Calculated properties

Formula  Symmetry  System  Functional  Remark  Result
baddeleyite (zirconium dioxide)  -  O-site C paired with Zr-site Ga, +1 charge state, on the oxygen site with 3 zirconium neighbors between 2.05 and 2.16 Å  r2SCAN  such values missed their lab check  initial-state O 1s core-level binding-energy shift relative to the perfect crystal (single atom 2.0 Å from the defect center, lower value of the 2 inequivalent sites at that distance) 0.89 eV; O 1s BE shift vs. defect-free bulk in the initial-state approximation (single atom 2.0 Å from the defect centre, higher-valued of 2 environments at this distance) 1.23 eV; defect-induced change in the 1s binding energy of one oxygen atom 2.2 Å from the center of the defect (initial-state model, relative to the perfect crystal) 0.35 eV; defect-induced change in the 1s binding energy of one oxygen atom 2.5 Å from the center of the defect (initial-state model, relative to the perfect crystal) 0.27 eV; defect-induced change in the 1s binding energy of one oxygen atom 2.9 Å from the center of the defect (initial-state model, relative to the perfect crystal) 0.24 eV; initial-state O 1s core-level binding-energy shift relative to the perfect crystal (single atom 3.1 Å from the defect center, lower value of the 2 inequivalent sites at that distance) 0.20 eV
NH3-mediated aqueous Si–O bond hydrolysis in the Si(NH2)3-OSiH3 cluster model of SiO_xN_y  -  microsolvated by 3 extra waters, 1 mol/L etchant, associative route  ωB97M-V/C-PCM//B3LYP-D4  this method missed its lab check; the change with temperature is unreliable; probably overstates the barrier, as another protonated group would leave first  log₁₀(k_TST/s⁻¹) per bond (80 °C, [etchant] = 1 M) -0.1
reactant complex of the gas-phase abstraction Rh(MeCp)(chd) + F → Rh(cyclo[C(CH2)CHCHCHCH])(chd) + HF  -  doublet; chd: 1,3-cyclohexadiene  PW6B95-D3(BJ)//ωB97X-D3(BJ)  not checked against measurements  H_rel (298 K, separated reactants as zero) -209.3 kJ/mol
the gas-phase dissociative electron attachment e⁻ + Mg(SiMe3)2 → Mg(SiMe3)⁻ + SiMe3  -  -  ωB97M-V//ωB97X-D3(BJ)  not checked against measurements  Eth (thermochemical, 0 K) 1.41 eV
baddeleyite-type hafnia  -  Hf-site Y paired with a H interstitial, charge -1, spin 1/2, about C1 symmetry, nucleus: Hf with 7 O at 2.07 to 2.25 Å, 3.19 Å from the atom with the most spin  PBEsol on HSE06 geometries  this charge is never the stable one  site spin magnetisation (Voronoi-cell integration) 0.142 electrons
CHCHC/Si-covered δ-Ni2Si(100) (b < a < c, Ni-terminated, 15.3 Si/nm²)  -  surface cell area 1.05 nm²  RPBE//rev-vdW-DF2  the same calculation in rev-vdW-DF2 missed its lab check on clean surfaces  E_form using CH4 gas and H2 gas as references 4.55 eV; E_ads − E_ads(clean surface), positive if weaker -0.11 eV
bare (110) surface of rutile SnO2  -  surface Sn atom (bonded to 5 O, and to F of the adsorbate; 1.4 Å below the adsorbate-free surface's top heavy atom) beside reacted MoF6 (split into F5Mo (on O and Sn) and F (on Sn)), at a coverage of 0.78/nm²  PBEsol ΔSCF on r2SCAN+rVV10 geometries  its lab check passed, but had no case like this; other products may be lower  Sn 3d5/2 BE shift from the substrate signal 0.07 eV
monoclinic gallium(III) oxide  -  Ga-site Mg paired with Ga-site Zn, charge -1, spin 1/2, on the Ga site with 4 O at a mean 1.84 Å and the Ga site with 6 O at a mean 2.00 Å, about C1 symmetry, nucleus: Ga with 4 O at 1.81 to 1.88 Å, 1.88 Å from the atom with the most spin  DD-PBE0 on HSE06 geometries  -  nuclear quadrupole coupling constant (NQCC) of gallium-69 25.6 MHz; site spin magnetisation (Voronoi-cell integration) -0.006 electrons
bare TiN(100)  -  C atom (in C9H17N2Zr; bonded to H, 2 C and Zr; one of 5 alike) of the adsorbed product of the step ZrCp(NMe2)3 → Zr(C5H5)(NMe2)2* + NMe2*, coverage 0.86 per nm²  PBEsol ΔSCF on r2SCAN+rVV10 geometries  its lab check passed, but had no case like this; the program warned about the relaxation's electronic state; the product may have lower forms  EB(C 1s) (EF = 0, calibrated to one experimental line) 285.22 eV
amorphous InGaZnO_x (In/Ga/Zn molar ratio 2/3/1)  -  O atom (bonded to 2 In and 1 Ga; 3.77 Å from the defect) at an O vacancy holding two H (charge +2; as one H on metal and a hydroxyl; the missing O was bonded to 2 In and 2 Ga; nearest metals Ga at 1.9 Å, Ga at 2.4 Å, In at 2.5 Å, In at 3.0 Å and In at 3.4 Å)  r2SCAN  such values missed their lab check; a learned potential made the glass  nuclear quadrupole coupling constant C_Q of ¹⁷O 6.09 MHz; electric-field-gradient (EFG) asymmetry η 0.59
bare (111)-oriented palladium surface  -  C atom (bonded to 3 H and N; one of 2 alike) of intact adsorbed SiMe3(NMe2), at a coverage of 0.95/nm²  RPBE ΔSCF on r2SCAN+rVV10 geometries  its lab check passed, but had no case like this  EB(C 1s) (EF = 0, calibrated to one experimental line) 285.13 eV
amorphous Al2O3 between TaN(001) electrodes with 4.8 more O per nm²  -  Al atom (bonded to 5 O at 1.90 to 1.97 Å and 1 F at 1.91 Å; bonded to the added F; 4.0 Å into the amorphous Al2O3 from the electrode's outer plane) at F on O's site (2.1 Å into the amorphous Al2O3 from the electrode's outer plane) in a stack  PBEsol ΔSCF on r2SCAN geometries  atoms' shifts narrowly missed their lab check; one small model of the interface; the stack has a lower, rebuilt form; the shift's zero is unsure by a few tenths of an eV; the frozen core made Al's shifts 12% off in test molecules  Al 2p core-level shift relative to the mean binding energy 3 to 5.5 Å from the metal in defect-free amorphous Al2O3 0.64 eV; Al 2p initial-state BE shift relative to the average for atoms between 3 and 5.5 Å from the metal in pristine amorphous Al2O3 0.58 eV; final-state relaxation contribution to the Al 2p BE shift relative to the average for atoms 3 to 5.5 Å from the metal in pristine amorphous Al2O3 0.06 eV
transition state for the gas-phase protolysis reaction MoCl3F3 + HCl → MoCl4F2 + HF  -  S = 0 pathway  ωB97X-D3(BJ)  -  modulus of the imaginary frequency ω‡ 486 cm-1; net charge of the first reactant fragment from Hirshfeld population analysis 0.04 e
ordered AlSb0.125As0.875  F-43m, no. 216  Al-site Ti, ordered alloy, 16e, As×4 at 2.48 Å on average  r2SCAN with HSE06 band edges  less sure for a partly filled d or f shell; this method missed its lab check  (+/0) thermodynamic transition level above the valence band edge 0.69 eV; (+/0) thermodynamic transition level below the conduction band edge 0.96 eV; (0/-) thermodynamic transition level above the valence band edge 1.47 eV; (0/-) thermodynamic transition level below the conduction band edge 0.19 eV
N adsorbate on a stepped Mo(321) slab  -  adsorbate density 10.8 N nm⁻² (6/cell), lowest-energy position of the weakest-bound atom, remaining adsorbates on the surface  rev-vdW-DF2  -  ν_min(N) (lowest of 3 modes, fixed host) 380 cm-1; vibrational wavenumber of N in the frozen host (intermediate mode of three) 507 cm-1; ν_max(N) (highest of 3 modes, fixed host) 719 cm-1
an O vacancy near the interface of SiO2 on Si3N4 (model 2)  -  0.6 Å into the amorphous SiO2 from interface 1, at a site bonded to 2 Si  HSE06  one site in one model; one charge is only metastable; this method missed its lab check; includes rebonding  vertical charge transition level above the VBM of amorphous Si3N4 (charge -2 → -1) 3.40 eV; lattice relaxation energy following the vertical -2 → -1 transition 1.25 eV; mass-weighted displacement ΔQ between charge states -1 and -2 3.8 amu^½ Å